Calculated properties

| Compound | Space group | Case | Method | Remark | Result |
|---|---|---|---|---|---|
| cadmium tin tungsten oxide Cd$_{3}$Sn$_{3}$WO$_{12}$ | R3 | neutral Cd vacancy (V$_\text{Cd}$), 38-atom supercell, referenced to the pure elements | vdW-DF2 | doubtful: it includes the strain energy of another functional's geometry | energy of formation 5.4 eV |
| orthorhombic silver indium diselenide | - | (100) slab, 3.7-Å-thick slab | optB88-vdW | doubtful: it includes the strain energy of another functional's geometry | surface energy σ 0.4 J/m2 |
| NaNiO2 | P21/c | (010) surface, 7.5 Å film | r2SCAN meta-GGA | - | average distance from each atom to its closest neighbor 1.986 Å; vertical distance between the film's topmost and bottommost nuclei 6.350 Å; minimum distance between any two atoms 1.861 Å |
| Co-Pt-Ni compound Co$_{2}$PtNi$_{3}$ | R$\bar{3}$m | (0001) slab, 12.4-Å-thick slab | r2SCAN meta-GGA | - | surface energy σ 1.6 J/m2 |